Simulation summary

[HISS] CuNiSbS3 [P212121], (001) surface, 12.1 Å film (remark: doubtful: it includes the strain energy of another functional's geometry): γ_surf = 0.2 J/m²
[GGA-PBEsol] RuIr₂Co₂ [R3̄m, No. 166]: softest optical mode frequency at q = 0 (negative if unstable) = 82.79 cm^-1
[r²SCAN] Au₂Ag₅Al [Pbam, No. 55]: lattice parameter a = 5.746 Å, lattice parameter b = 11.49 Å, cell length c = 4.122 Å
[r²SCAN] (100)-oriented ordered Rb₀.₅Li₀.₅Br surface [Immm, No. 71], thickness t = 10.7 Å: electron affinity (EA) = 1.5 eV
[r²SCAN] SrRhNiGa₂ [I4̄m2, No. 119]: lattice parameter a = 4.158 Å, cell length c = 10.79 Å
[PET-MAD-S 1.6 (machine-learned potential)] HfZr₄BN₄ [Cm, No. 8]: bulk modulus K = 220 GPa
[HISS] CaO2 [C2/c], (010) surface, 5.3 Å film: electron affinity (EA) = 1.1 eV
[vdW-DF2] LaGe₂TaO₈ [I4̄, No. 82], Ba_La defect, 1 of 4 replaced (remark: doubtful): net spin magnetization integrated over the cell = 0.338 μB, maximum local spin moment = 0.068 μB
[r²SCAN] CuBiSeTe, Se_Cu (q = 0) defect in a sheet, 32-atom host supercell: thickness d from the bottommost to the topmost atom = 11.23 Å, avg. 1NN radial relaxation around the defect (+ outward, − inward) = 0.159 Å, maximum host-atom displacement = 0.361 Å
[GGA-PBEsol] ScNbPd₆ [P4/mmm, No. 123], V_Nb (q = 0) defect, 32-atom host supercell, chemical potentials taken from the elemental phases: defect formation enthalpy ΔH_f = 2.3 eV
[GGA-PBEsol] TiAu2Cu [P4/mmm], (110) surface, 6.3 Å film: work function Φ = 4.6 eV
[GGA-PBEsol] (101)-oriented TiRu₃Al₂ surface [P4/mmm, No. 123], thickness t = 11.4 Å: γ_surf = 2.8 J/m²